Computed values

- CuAl4 [Ccce]: PET-OMAD-S (machine-learned potential) cell volume per atom 17 Å³/atom
- Ba2HfO4 [I4/mmm], -3% uniaxial strain along [001]: PBEsol cell volume per atom 16 Å³/atom
- Ga5AlP4As2 [P3m1], uniaxially strained by +0.8% along [11-20]: GFN1-xTB (tight binding) cell volume per atom 24 Å³/atom
- ordered CdS0.375Te0.625 [P3m1], uniaxially strained by -1% along [0001]: PBEsol cell volume per atom 30 Å³/atom
- TaVSe5 [I4mm]: CHGNet 0.3.0 (machine-learned potential) cell volume per atom 39 Å³/atom
- BeNi [Pm-3m], -0.8% biaxial strain parallel to (001): PET-MAD-S 1.6 (machine-learned potential) cell volume per atom 9 Å³/atom
- Sr2TaSnO6 [P4/mmm], at 5 GPa: PET-OMAD-S (machine-learned potential) cell volume per atom 13 Å³/atom
- FeCo7 [P4/mmm]: SevenNet-l3i5 (machine-learned potential) cell volume per atom 11 Å³/atom
- ordered Sn0.5Si0.5O2 [Cmmm], -0.75% biaxial strain parallel to (010): PW91 cell volume per atom 10 Å³/atom
- In2GaSb3 [P3m1], +2% biaxial strain in the (0001) plane: MACE-MPA-0 (machine-learned potential) cell volume per atom 35 Å³/atom
- Al4PSb3 [Pmm2]: PBEsol cell volume per atom 27 Å³/atom
- LiRhPtBi [F-43m], 3 GPa: PBE cell volume per atom 17 Å³/atom
- ordered Ba0.5Sr0.5TiO3 [P4mm]: PBEsol+U cell volume per atom 12 Å³/atom
- HfZrTiSiO8 [I-4m2], +1.6% biaxial strain parallel to (001): CHGNet 0.3.0 (machine-learned potential) cell volume per atom 12 Å³/atom
- HfMo2N3 [P-3m1]: PET-OMat-S (machine-learned potential) cell volume per atom 11 Å³/atom
- cubic Mn3Ga [Fm-3m]: MACE-MPA-0 (machine-learned potential) cell volume per atom 12 Å³/atom